First-principles data

Formula	Space group	Case	Method	Remark	Result
wurtzite gallium(III) nitride	P6_3mc, no. 186	Sc replacing Ga adjacent to Mn replacing Ga, charge +1, spin 3/2, about Cs symmetry, nucleus: Ga with 4 N at 1.93 to 1.98 Å, 3.25 Å from the atom with the most spin, mean of 2 alike	PBEsol on HSE06 geometries	the sign means little, as η is near 1	quadrupole coupling eQVzz/h of ⁶⁹Ga 8.64 MHz
a-InGaZnO4 terminated by OH at an areal density of 6.9 nm⁻²	-	band of the bend of OH bonded to two Zn (one mode per cell) at the reacting site before the step O-HfCl3* + H2O → O-HfCl2(OH)* + HCl (earlier: HfCl4 binds at O-H and loses Cl as HCl), A_cell = 1.2 nm²	rev-vdW-DF2	such values missed their lab check in r2SCAN+rVV10; one small patch, and a learned potential made the glass; other bonds also changed, which the equation doesn't show	harmonic wavenumber 791 cm-1
cubic diamond (carbon)	-	substitutional O dopant adjacent to a substitutional Mg dopant, charge +1, spin 3/2, about Cs symmetry, nucleus: C with 4 C at 1.52 to 1.55 Å, 4.74 Å from the atom with the most spin, mean of 4 alike	r2SCAN on HSE06 geometries	the ground state is unsure	net spin on the atom (in its Voronoi cell) 0.038 electrons
reaction Ni(CH3N(CH3)CH2CHN(CH3)CH3)* → Ni* + CH3N(CH3)CH2CHN(CH3)CH3* on Ni/Si-terminated NiSi(010) (axes b < a < c)	-	-	harmonic transition-state theory on RPBE//rev-vdW-DF2	-	log10 of the forward rate constant in s⁻¹ (200 °C) 8.5; log10 of the forward rate constant in s⁻¹ (300 °C) 9.6; log10 of the forward rate constant in s⁻¹ (400 °C) 10.3; log10 of the backward rate constant in s⁻¹ (300 °C, per site at unit coverages) 11.5
Ni (nickel)	Fm-3m, no. 225	[011] step on the (100) surface, non-reconstructed (3 -1 1) vicinal slab, 1 ML step height, 3.7 Å terrace width	LDA on rescaled PBEsol geometries	such dipoles came out smaller than the few measured ones	step dipole moment per period (positive if it lowers the work function) 0.059 D
single Cr adatom on H/Ru(0001) (θ_H = 1 ML in fcc hollows)	-	-	rev-vdW-DF2	the same calculation in r2SCAN+rVV10 missed its lab check on metal adatoms	adsorption energy from the free atom (negative if bound) -2.450 eV
monoclinic zirconium oxide	P2_1/c, no. 14	Au replacing Zr, spin magnetic moments of 0 and 1 μB in charge states -1 and -2, respectively	hybrid DFT (HSE06)	the host also self-traps holes; such values missed their lab check	emission width at 0 K (hole capture at charge -2) 0.59 eV
monoclinic hafnium dioxide	-	Cu interstitial adjacent to Sc replacing Hf, charge -1, spin 1/2, about C1 symmetry, nucleus: Cu with 3 O at 1.94 to 2.27 Å, 1 Sc at 2.58 Å and 3 Hf at 2.58 to 2.75 Å, part of the defect and with the most spin	r2SCAN on HSE06 geometries	not checked against measurements; this charge is never the stable one	quadrupole coupling eQVzz/h of ⁶³Cu -43.2 MHz